Calculated properties

compound	space group	case	theory	remark	result
YbPb	P4/mmm, No. 123	-	HSE06	doubtful	electronic density of states near the Fermi level (within about 0.2 eV) 0.322 states/eV per atom; average vF 10.78 10⁵ m/s
Ti₂WSi₂	P4/mbm, No. 127	(100) slab, film 9.7 angstroms in thickness	vdW-DF-cx	-	electronic density of states near the Fermi level (within about 0.2 eV) 0.765 states/eV per atom
W₅Mo₃	R32, No. 155	-	vdW-DF2	doubtful	electronic density of states near the Fermi level (within about 0.2 eV) 0.422 states/eV per atom
Ca₂MgPt₂	-	thin (100)-oriented layer, about 9 Å thick, with barium in place of the outermost calcium	HSE06	doubtful	electronic density of states near the Fermi level (within about 0.2 eV) 0.397 states/eV per atom
CaLaNiCu	Amm2, No. 38	(110) slab, film 7.1 angstroms in thickness	LDA	-	electronic density of states near the Fermi level (within about 0.2 eV) 0.677 states/eV per atom
WVO4	Pmn21	(100) surface, 5.6 Å film	PBEsol	-	electronic density of states near the Fermi level (within about 0.2 eV) 0.418 states/eV per atom; near-EF spin polarization 37.88 %; highest spin magnetic moment among all atomic sites 1.263 Bohr magnetons
Pd₇InGe₂	I4/mmm, No. 139	(100) slab, film 8.0 angstroms in thickness	PBEsol	doubtful	electronic density of states near the Fermi level (within about 0.2 eV) 0.327 states/eV per atom
La₈Zn	I4/mmm, No. 139	(110) slab, film 22.6 angstroms in thickness	r2SCAN+SOC	-	electronic density of states near the Fermi level (within about 0.2 eV) 1.312 states/eV per atom
Ru₄Pt	P6₃/mmc, No. 194	(10-10) slab, film 7.0 angstroms in thickness	HSE06	-	electronic density of states near the Fermi level (within about 0.2 eV) 0.743 states/eV per atom
SrPt2Si	P6222	(11-20) surface, 7.2 Å film	MS0	-	electronic density of states near the Fermi level (within about 0.2 eV) 0.480 states/eV per atom
MgIrGe	P4/nmm	(100) surface, 12.2 Å film	TM	-	electronic density of states near the Fermi level (within about 0.2 eV) 0.499 states/eV per atom
TaZn₈	I4/mmm, No. 139	(110) slab, film 11.6 angstroms in thickness	HISS	-	electronic density of states near the Fermi level (within about 0.2 eV) 0.262 states/eV per atom
W2Ga2Al7	C2/m	(010) surface, 4.1 Å film	PBEsol	-	electronic density of states near the Fermi level (within about 0.2 eV) 0.834 states/eV per atom
NbRhNi2	Pmmn	(001) surface, 13.8 Å film	r2SCAN+rVV10	-	electronic density of states near the Fermi level (within about 0.2 eV) 0.632 states/eV per atom
Sc₅Al₃	I4/mmm, No. 139	(100) slab, film 4.3 angstroms in thickness	PBEsol	-	electronic density of states near the Fermi level (within about 0.2 eV) 1.651 states/eV per atom
PtNiAl₃	P3m1, No. 156	(11-20) slab, film 8.2 angstroms in thickness	WC	-	electronic density of states near the Fermi level (within about 0.2 eV) 0.374 states/eV per atom
MgLaAu2Zn2	P-3m1	-	vdW-DF3-opt1	-	electronic density of states near the Fermi level (within about 0.2 eV) 0.592 states/eV per atom
CaScSe₂	P4/nmm, No. 129	(100) slab, film 4.0 angstroms in thickness	PBEsol	-	electronic density of states near the Fermi level (within about 0.2 eV) 0.768 states/eV per atom
RhSn2	I4/mcm	(101) surface, 4.2 Å film	rev-vdW-DF2	-	electronic density of states near the Fermi level (within about 0.2 eV) 0.658 states/eV per atom
IrNi₅	Amm2, No. 38	(010) slab, film 6.4 angstroms in thickness	PBEsol	-	electronic density of states near the Fermi level (within about 0.2 eV) 1.685 states/eV per atom; near-EF spin polarization -49.89 %; highest spin magnetic moment among all atomic sites 0.801 Bohr magnetons
La₃N₂S	P-3m1, No. 164	(11-20) slab, film 9.5 angstroms in thickness	optB88-vdW	-	electronic density of states near the Fermi level (within about 0.2 eV) 0.352 states/eV per atom
HfTiBi	Pnma, No. 62	(010) slab, film 7.6 angstroms in thickness	r2SCAN+SOC	-	electronic density of states near the Fermi level (within about 0.2 eV) 1.145 states/eV per atom
Ru₅Rh	C2/m, No. 12	(100) slab, film 12.3 angstroms in thickness	r2SCAN	-	electronic density of states near the Fermi level (within about 0.2 eV) 0.981 states/eV per atom
MgNi₂Al	Fm-3m, No. 225	(110) slab, film 8.3 angstroms in thickness	LDA	-	electronic density of states near the Fermi level (within about 0.2 eV) 0.474 states/eV per atom